DFT results

Calculations on the (100) surface of Rh1 Sn2 Sr1 Zn1 (P4/nmm) (9.1 Å film) with r2SCAN meta-GGA yield a work function of 3.8 eV.
Calculations on the (11-20) TiTaNb<sub>2</sub>C<sub>3</sub> surface (R3m, no. 160) (4.7 Å slab) with HSE03 yield a work function of 3.7 eV.
With r2SCAN meta-GGA, we obtain for the (110) ScVAu<sub>4</sub> surface (P4/mmm, no. 123) (9.7 Å slab) a work function of 4.3 eV.
With rev-vdW-DF2, we obtain for the (101) surface of TiTa4Nb5 (P4/mmm) (9.6 Å film) a work function of 3.9 eV.
With HSE06 hybrid DFT, we obtain for the (101) Nb<sub>4</sub>NiP surface (P4/mcc, no. 124) (5.8 Å slab) a work function of 4.0 eV.
With HSE06 hybrid DFT, we obtain for the (11-20) Ti<sub>3</sub>VC<sub>2</sub>Sb<sub>2</sub> surface (P3m1, no. 156) (6.4 Å slab) a work function of 4.0 eV.
Calculations on the (10-10) Fe<sub>2</sub>CoNi<sub>3</sub> surface (P-3m1, no. 164) (6.4 Å slab) with DFT (PBEsol) yield a work function of 4.7 eV.
With r2SCAN meta-GGA, we obtain for the (100) BaScSn surface (P4/nmm, no. 129) (7.4 Å slab) a work function of 3.0 eV.
Calculations on the (110) Sr<sub>2</sub>Rh<sub>3</sub>Sb<sub>4</sub> surface (Fmmm, no. 69) (10.3 Å slab) with r2SCAN meta-GGA yield a work function of 3.7 eV.
With DFT (PBEsol), we obtain for the (11-20) CsCrSe<sub>2</sub> surface (R-3m, no. 166) (5.8 Å slab) (remark: doubtful) a work function of 2.9 eV.
With rMS-RPBEl, we obtain for the (110) surface of WN (Pm-3m) (3.9 Å film) a work function of 3.6 eV. Experimentally, WN (phase not stated) has a work function of 5 eV.
With PBEsol+D3(BJ), we obtain for the (010) surface of InSn3Bi (P21/m) (6.0 Å film) a work function of 3.9 eV.